Compound & System & Functional & Remark & O K-edge absorption threshold (taken at a cross-section of 0.25 Mb) [eV] & Centroid energy of the O K-edge absorption spectrum between 528 and 548 eV [eV] & 1st peak energy in O K-XANES (of 2 peaks) [eV] & Photon energy of O K-edge absorption peak 2 of 2 [eV] \\
\hline
amorphous InGaZnO4 of low density (5.53 g/cm³) & O atom (neighbours Zn at 2.04 Å (which has 5 O), Zn at 2.06 Å (4 O), In at 2.07 Å (5 O), In at 2.10 Å (5 O)), defect-free, quenched sample 3, 1 eV broadening, energy scale calibrated to ZnO's measured peak & r²SCAN with half a core hole & such values missed their lab check; a learned potential made the glass & 531.65 & 538.56 & 534.8 & 537.7 \\